First-principles data

When the (100) surface of NbCoP (Pnma) (slab thickness = 6.1 Å) is calculated with DFT-r2SCAN, the ⟨d$_{NN}$⟩ is 2.286 Å, the vertical distance between the film's topmost and bottommost nuclei is 5.583 Å and the minimum distance between any two atoms is 2.122 Å.

We ran DFT-r2SCAN on the (110) surface of MgLaZnIn (F-43m) (7.7 Å film) and found that its ⟨d$_{NN}$⟩ is 3.051 Å, its vertical distance between the film's topmost and bottommost nuclei is 5.917 Å and its minimum distance between any two atoms is 3.001 Å.

We ran DFT-r2SCAN on the (110) surface of Ba$_{4}$AuAg$_{2}$ (C2/m) (slab thickness = 13.8 Å) and found that its ⟨d$_{NN}$⟩ is 3.144 Å, its vertical distance between the film's topmost and bottommost nuclei is 12.88 Å and its minimum distance between any two atoms is 2.852 Å.

We ran DFT-r2SCAN on the (0001) surface of Ti$_{4}$Co$_{3}$ (P6$_{3}$/m) (slab thickness = 10.5 Å) and found that its ⟨d$_{NN}$⟩ is 2.344 Å, its vertical distance between the film's topmost and bottommost nuclei is 8.791 Å and its minimum distance between any two atoms is 2.313 Å.

When the (11$\bar{2}$0) surface of Pb$_{3}$Sn$_{2}$Se$_{5}$ (R$\bar{3}$m) (slab thickness = 4.3 Å) is calculated with DFT-r2SCAN, the ⟨d$_{NN}$⟩ is 2.777 Å, the vertical distance between the film's topmost and bottommost nuclei is 2.131 Å and the minimum distance between any two atoms is 2.733 Å.

When the (010) surface of ZnAl$_{3}$ (C2/m) (slab thickness = 4.2 Å) is calculated with DFT-PBEsol, the ⟨d$_{NN}$⟩ is 2.756 Å, the vertical distance between the film's topmost and bottommost nuclei is 2.821 Å and the minimum distance between any two atoms is 2.648 Å.

When a (100) film of ordered Hf$_{0.5}$Ti$_{0.5}$VO$_{4}$ (~10 Å thick, indexed on the ordered crystal's axes, outermost O replaced by Se) is calculated with DFT-PBEsol, the ⟨d$_{NN}$⟩ is 1.971 Å, the distance between the outermost atomic planes is 10.88 Å and the nearest-neighbour separation between a substitutional atom and the host film is 2.544 Å.

When the (010) surface of Mn$_{2}$ZrWO$_{8}$ (Cmmm) (slab thickness = 10.5 Å) is calculated with DFT-r2SCAN (remark: not the ground state), the ⟨d$_{NN}$⟩ is 1.923 Å, the vertical distance between the film's topmost and bottommost nuclei is 9.517 Å and the minimum distance between any two atoms is 1.810 Å.

We ran DFT-r2SCAN on the (110) surface of MnP-type IrSi (Pnma) (5.6 Å film) and found that its ⟨d$_{NN}$⟩ is 2.349 Å, its vertical distance between the film's topmost and bottommost nuclei is 4.872 Å and its minimum distance between any two atoms is 2.302 Å.

We ran DFT-HSE06 on the (010) surface of ordered Cd$_{0.25}$Zn$_{0.75}$S (Cm) (slab thickness = 9.6 Å) and found that its ⟨d$_{NN}$⟩ is 2.329 Å, its vertical distance between the film's topmost and bottommost nuclei is 8.332 Å and its minimum distance between any two atoms is 2.252 Å.

When a (10-10) film of YPt$_{2}$Ga (~11 Å thick, indexed on the ordered crystal's axes, outermost Pt replaced by Au) is calculated with DFT-PBEsol, the ⟨d$_{NN}$⟩ is 2.680 Å, the distance between the outermost atomic planes is 10.01 Å and the nearest-neighbour separation between a substitutional atom and the host film is 2.643 Å.

We ran DFT-r2SCAN on the (110) surface of Co2ZnGe (P4/mmm) (6.0 Å film) and found that its ⟨d$_{NN}$⟩ is 2.390 Å, its vertical distance between the film's topmost and bottommost nuclei is 4.435 Å and its minimum distance between any two atoms is 2.306 Å.

We ran DFT-PBEsol on the (110) surface of VPd (Pnma) (5.9 Å film) and found that its ⟨d$_{NN}$⟩ is 2.521 Å, its vertical distance between the film's topmost and bottommost nuclei is 4.296 Å and its minimum distance between any two atoms is 2.265 Å.

We ran DFT-r2SCAN on the (10$\bar{1}$1) surface of Pd$_{7}$Ag$_{6}$ (R$\bar{3}$m) (slab thickness = 13.3 Å) and found that its ⟨d$_{NN}$⟩ is 2.685 Å, its vertical distance between the film's topmost and bottommost nuclei is 12.62 Å and its minimum distance between any two atoms is 2.583 Å.

We ran r2SCAN+rVV10 on a sheet of TlCuSe (P4/nmm) (1 layer) and found that its ⟨d$_{NN}$⟩ is 2.719 Å.

We ran DFT-r2SCAN on the (001) surface of Sc$_{3}$Ag$_{2}$Ga$_{4}$ (C2/m) (slab thickness = 7.3 Å) and found that its ⟨d$_{NN}$⟩ is 2.688 Å, its vertical distance between the film's topmost and bottommost nuclei is 5.480 Å and its minimum distance between any two atoms is 2.594 Å.